With hybrid DFT (HSE06), we obtain for V_O near the Al2O3/GaN(0001) interface (1.1 Å from interface 1 into the amorphous Al2O3 layer, Ga-polar GaN(0001) in contact with a-Al2O3, site with 2 Al, 1 Ga nearest neighbours) (remark: one site in one model; this method missed its lab check) an isotropic Ga-69 hyperfine coupling of the atom with the most spin (charge state +1) of 2360.9 MHz.
Calculations on oxygen vacancy near the a-SiO2/a-InGaZnO4 interface (distance to interface 1 = 6.4 Å, in a-InGaZnO4, nearest neighbors 1 × Ga, 1 × In, 1 × Zn) with hybrid DFT (HSE06) (remark: one site in one model; this method missed its lab check) yield an isotropic Ga-69 hyperfine coupling of the atom with the most spin (charge state +1) of 1490.4 MHz.
With hybrid DFT (HSE06), we obtain for interstitial H in the near-interface region of the Al2O3/Al0.25Ga0.75N(0001) system (4.6 Å into the Al0.25Ga0.75N from interface 1, the Ga face, (0001), of Al0.25Ga0.75N against Al2O3, bonded to 1 N at charge +1, bonded to 1 Al + 2 Ga at charge -1) (remark: one site in one model; the H stays a proton, with its electrons on the stack's own atoms; this method missed its lab check) an isotropic Ga-69 hyperfine coupling of the atom with the most spin (charge state 0) of 1897.1 MHz.
With hybrid DFT (HSE06), we obtain for an O vacancy near the SiO2/GaN interface, polar faces of GaN (GaN(0001)/a-SiO2, Ga face, interface 1, 1.2 Å into a-SiO2, site coordinated by 1 Ga + 1 Si) (remark: one site in one model; this method missed its lab check) an isotropic Ga-69 hyperfine coupling of the atom with the most spin (charge state +1) of 3402.6 MHz.